{"formula": "TiTa2ZrSi2", "sg": "#8", "xc": "r²SCAN", "heat of formation [eV atom⁻¹]": -0.7}
{"formula": "Mg3S2Se", "sg": "Immm", "xc": "r²SCAN+D3(BJ)", "remark": "doubtful: it includes the strain energy of another functional's geometry", "heat of formation [eV atom⁻¹]": -1.7}
{"formula": "Al6Cu2PtRu3", "sg": "#107", "xc": "r²SCAN", "heat of formation [eV atom⁻¹]": -0.7}
{"formula": "MgSbS2Br", "sg": "#12", "xc": "SCAN", "heat of formation [eV atom⁻¹]": -1.1}